Computed values

crystal	space group	theory	shear modulus [GPa]	E [GPa]	Poisson's ratio σ	calculated density [g/cm3]	bulk modulus (K) [GPa]	universal anisotropy index A^U
Ba2CuTaO6	Fm-3m	r2SCAN	87.6	220	0.26	7.79	152	0.23
Y3TaRu4	P4/mmm	r2SCAN	66.2	173	0.31	9.59	148	0.39
SrRhSb	P2_1/c	r2SCAN+rVV10	22.1	58.8	0.33	6.75	56.4	0.66
Sr5Rh2	C2/c	r2SCAN	14.0	35.8	0.28	4.46	26.8	0.38
Pd3Se4	R-3m	r2SCAN+rVV10	26.2	69.6	0.33	7.74	62.1	1.1
Gd3NiAlS7	P6_3	r2SCAN	36.6	92.7	0.27	5.22	66.0	0.10
Ni2CuAl4	R-3m	r2SCAN	66.1	171	0.30	5.15	140	0.99
AgP10	P-1	r2SCAN+rVV10	15.6	38.9	0.24	2.90	17.9	5.5